First-principles data

| Crystal | Case | Method | Remark | Result |
|---|---|---|---|---|
| unsupported (101) nanosheet comprising 8 cationic layers of orthorhombic Pca21-HfO2 | polar axis along c, 1 NH3 adsorbed on each surface per 36 Å² cell | r²SCAN+rVV10 | not checked against measurements; it may have no barrier to the lower form; only metastable | interlayer separation Δz between cation planes 7 and 8 (plane 1 at the positive polar surface) 1.680 Å |
| unsupported (101) nanosheet comprising 8 cationic layers of orthorhombic Pca21-Hf0.5Zr0.5O2 | polarization along c, alternating Hf/Zr cation planes, biaxially strained by +3%, bare surfaces | r²SCAN+rVV10 | not checked against measurements; it may have no barrier to the lower form; only metastable | interlayer separation Δz between cation planes 7 and 8 (plane 1 at the positive polar surface) 1.611 Å |
| unsupported (101) nanosheet comprising 8 cationic layers of orthorhombic Pca21-ZrO2 | polar c axis, OH⁻ groups added to the positive face and H⁺ ions to the negative face, 2 of each per 37 Å² surface cell | r²SCAN+rVV10 | not checked against measurements; it may have no barrier to the lower form; only metastable | interlayer separation Δz between cation planes 7 and 8 (plane 1 at the positive polar surface) 1.708 Å |
| a free-standing (210) film of 16 cation layers cut from rock salt (Fm-3m) MgO | 2×1 cell, with 4 H2O taken up on each face per 39 Å² cell | r²SCAN+rVV10 | not checked against measurements | cation interlayer distance d_7,8, counted from the surface and averaged over the two sides of the slab 0.934 Å; cation interlayer distance d_8,9, counted from the surface and averaged over the two sides of the slab 0.938 Å |